Simulation summary

PBEsol gives substitutional Pd on the Nb site at the 1/2⟨111⟩ screw dislocation in columbium (Nb) [Im-3m] (dislocation with b = 1/2⟨111⟩ lying along ⟨111⟩, defect–image distance 8.5 Å along the line) a shortest bond length of Pd at the dislocation core of 2.77 Å, a Löwdin atomic charge of Pd at the dislocation core of 0.33 e, a distance of the lowest-energy site from the dislocation core centre of 8.9 Å and a ΔV/V (Voronoi) of its most favorable site in the clean core of -0.6 %.